{"formula": "single B adatom on bare CoSi2(111), ending in a Si-Co-Si trilayer", "xc": "transition-state theory on rev-vdW-DF2 with r²SCAN+rVV10's prefactor", "remark": "the same calculation in r2SCAN+rVV10 missed its lab check on barriers; it lies within the top layers, so is no ordinary adatom", "hop frequency per pathway in the easiest direction at 25 °C [s⁻¹]": 2.9e-06, "hop frequency per pathway in the easiest direction at 100 °C [s⁻¹]": 0.014, "hop frequency per pathway in the easiest direction at 250 °C [s⁻¹]": 220, "hop frequency per pathway in the easiest direction at 400 °C [s⁻¹]": 48000}
{"formula": "near-interface N dangling bond back-bonded to two Si and one Ga for Si₃N₄ on polar GaN faces", "case": "1.3 Å into the amorphous Si3N4 from interface 1, the Ga face, (0001), of GaN against Si3N4, total charge +1, reaction: N-H + H on an anion → bare N + H2", "xc": "r2SCAN meta-GGA", "remark": "one path at one site in one model; the climb out of an intermediate well exceeds this barrier; more than one step, with one saddle converged; a lower spin state wasn't relaxed; no saddle lies above both ends; not checked against measurements", "energy of the transition state relative to the final state [eV]": 0.00}
{"formula": "(415̄3) TB in TaN (WC structure)", "xc": "PBEsol + Landauer transport", "remark": "the same calculation in r2SCAN missed its lab check on pure metals' clean boundaries; a lower structure may exist; sensitive to the cell, as the crystal has few channels", "specific resistance [fΩ m²]": 32.6, "average electron reflection coefficient [%]": 58.2, "Landauer conductance per unit cross-sectional area [×10¹⁵ S/m²]": 0.01785}
{"formula": "non-crystalline InGaZnO₄", "case": "O atom (neighbours Ga at 1.87 Å (which has 4 O), Zn at 1.95 Å (4 O), Zn at 2.24 Å (5 O), In at 2.26 Å (6 O); 2.58 Å from the defect) at an O vacancy (charge +2; the missing O was bonded to 1 In, 1 Ga and 2 Zn; nearest metals Zn at 2.2 Å, Zn at 2.4 Å, Ga at 2.5 Å, In at 2.6 Å and Ga at 3.5 Å), broadening of 1 eV, energy axis shifted so the ZnO peak matches experiment", "xc": "r²SCAN with half a core hole", "remark": "not checked against measurements; a learned potential made the glass", "X-ray absorption cross-section σ at O K-edge peak 1 of 3 [Mb]": 1.21, "oxygen K-edge photoabsorption cross section at peak 2 of 3 [Mb]": 0.86, "O K-edge XANES intensity at the top of peak 3 of 3 (as a cross section) [Mb]": 0.55}
{"formula": "an N dangling bond (backed by two Si) near the interface of Si3N4 on Si(001)", "case": "1.6 Å into the amorphous Si3N4 from interface 1, total charge 0, reaction: N-H → bare N + H in a nearby bond", "xc": "r2SCAN meta-GGA", "remark": "one path at one site in one model; the bonds that change differ from those named; the products have a lower arrangement; not checked against measurements", "energy of the transition state relative to the final state [eV]": 0.62, "total-energy change from initial to final state [eV]": 1.65}
{"formula": "interstitial H near the interface of Si4O5N2 on Si(001)", "case": "1.3 Å into the Si from interface 1, bonded to 1 N at charge +1, bonded to 1 Si at charge -1", "xc": "HISS", "remark": "one site in one model; its depth differs with its charge; the same calculation in HSE06 missed its lab check", "Et − Ev (+1/-1), Si [eV]": 1.26}
{"formula": "wurtzite AlN", "sg": "P63mc", "case": "Li on Al's site next to S on N's site, charge +2, spin 3/2, about C3v symmetry, nucleus: Al with 3 N at 1.85 to 1.86 Å and 1 S at 2.27 Å, 3.21 Å from the atom with the most spin, mean of 3 alike", "xc": "PBEsol on HSE06 geometries", "remark": "the ground state is unsure; the isotropic part lacks core polarization", "a_iso(²⁷Al) [MHz]": -0.17, "²⁷Al anisotropic hyperfine constant b (A∥ = a + 2b) [MHz]": 0.66}
{"formula": "cubic In₂O₃", "case": "zirconium at the indium position next to fluorine in an interstitial position, charge 0, on the In site with 6 O at 2.13 to 2.23 Å, atom: O with 1 Zr at 2.07 Å, 3 In at 2.08 to 2.61 Å and 1 F at 2.39 Å, 2.1 Å from the defect", "xc": "HSE06 ΔSCF on r²SCAN geometries", "remark": "such values missed their lab check", "O 1s core-level shift (CLS) referenced to the ideal bulk crystal [eV]": -0.42}
{"formula": "amorphous Ga-Zn oxide (Ga:Zn = 1:5)", "case": "Zn atom (bonded to 4 O; 3.09 Å from the defect) at interstitial H (charge -1; as a hydroxyl; nearest metals Zn at 2.4 Å, Ga at 2.4 Å, Zn at 2.5 Å, Zn at 2.7 Å and Zn at 2.7 Å)", "xc": "r2SCAN meta-GGA", "remark": "such values missed their lab check; a learned potential made the glass; metals trap two of the electrons, and in HSE06 such forms are almost never as stable as charge +1; includes a lasting rearrangement of the glass", "nuclear quadrupole coupling constant C_Q of ⁶⁷Zn [MHz]": 25.1, "η (EFG)": 0.79}
{"formula": "ZrO₂ (tetragonal, P42/nmc) with 6.25% of the anions replaced by S", "case": "Zr₃₂O₆₀S₄ periodic cell, no epitaxial constraint, relaxed lattice", "xc": "DFT-LDA", "remark": "the same calculation in r2SCAN+rVV10 missed its lab check; the tetragonal cell is distorted, and is tetragonal only on average", "energy relative to the polar orthorhombic Pca2_1 phase [meV per formula unit]": 40.9}
{"formula": "amorphous In-Zn oxide (In:Zn = 2:1)", "case": "O atom (bonded to 3 In at 2.05 to 2.11 Å), defect-free, quenched sample 4", "xc": "HSE06 on r²SCAN geometries", "remark": "such values missed their lab check; a learned potential made the glass", "¹⁷O NMR quadrupolar coupling parameter C_Q [MHz]": 3.95}
{"formula": "α-AlF3(01-12) at its fivefold site", "case": "ligand transfer F* + SiCl(CH3)3 → Cl* + SiF(CH3)3, which hands Cl to a top Al atom (originally bonded to 5 F), 1.92 nm² cell", "xc": "r²SCAN+rVV10", "remark": "not checked against measurements; the ligand ends on another atom", "ΔEr from the lowest-energy bound state found to the separated products [eV]": 1.83}
{"formula": "the reaction CH3CH2OH* → CH3CHOH* + H* on Rh(111) precovered with 1.9 (EtCp) per nm²", "case": "1.57 nm² cell", "xc": "harmonic transition-state theory on r²SCAN+rVV10//rev-vdW-DF2", "remark": "the same calculation in rev-vdW-DF2 missed its lab check on clean surfaces' barriers; the slab's lower magnetic state isn't used", "log10 of the forward rate coefficient in s⁻¹ at 200 °C": 7.0, "log10 of the forward rate coefficient in s⁻¹ at 300 °C": 7.9, "log10 of the forward rate coefficient in s⁻¹ at 400 °C": 8.6, "log10 of the reverse rate coefficient in s⁻¹ per surface site at 300 °C, for unit coverages of the reacting species": 6.5}
{"formula": "4H-SiC", "sg": "P6₃mc", "case": "scandium at the silicon position, 4H, Si(k) site, q = 0, S = 1/2, approx. Cs symmetry", "xc": "HSE06 hybrid DFT", "sum of C atomic spin populations [electrons]": 0.88, "sum of Sc atomic spin populations [electrons]": 0.10, "sum of Si atomic spin populations [electrons]": 0.02}
{"formula": "cleavage by HF with HCl of the Si–N bond of Si(OSiH₃)₂(NH₂)–NHSiH₃, a silicon oxynitride cluster, in aqueous medium", "case": "3 more waters included explicitly, 1 mol dm⁻³ etchant with its components already associated, proceeds associatively, not by the lowest path found", "xc": "ωB97M-V/SMD//B3LYP-D4", "remark": "this method missed its lab check; ωB97M-V's Si-N barriers are far below those from measured etch rates", "Gibbs free energy barrier at 25 °C (largest rise from the reactants or any preceding minimum) [kJ/mol]": 50.3}
{"formula": "monoclinic Ga₂O₃", "case": "sodium at the gallium position, octahedral Ga site, neutral charge state, defect concentration 1 × 10²⁰ cm⁻³", "xc": "HSE06 (partly with r²SCAN force constants) + T-matrix and Boltzmann transport", "remark": "the same calculation in r2SCAN missed its lab check; the longest shear waves are probably too slow; rough, as an atom is too loosely held to be harmonic", "average inverse relaxation time for phonon-defect scattering at 1 THz [ns⁻¹]": 11}